tetragonal lanthanum copper antimonide La2CuSb4 in P-4m2, #115 / PBEsol + spin-orbit coupling / temperature coefficient of resistance (TCR) at 300 K 0.35 % per K / electrical resistivity at 77 K 5.0 uOhm cm / resistivity of a 8 nm nanowire along the most favorable of the three axes at 300 K 35 uOhm cm / current-weighted MFP at 300 K 8.2 nm / Drude lifetime τD at T = 300 K 11 fs / electronic thermal conductivity LσT at 300 K (Wiedemann–Franz) 29 W/m-K